Computed values

| Crystal | Symmetry | System | Theory | Result |
|---|---|---|---|---|
| Cu₂SiSeTe₂ (110) | Cmc2₁ | 12.1 Å thin film | DFT (r2SCAN) | ionization energy 4.99 eV |
| Y₂Ni₂Te (yttrium nickel telluride) | P-6m2 | neutral tellurium vacancy (V(Te)), pure-element reservoirs, 35-atom supercell | DFT (PBEsol) | defect formation energy 3.17 eV |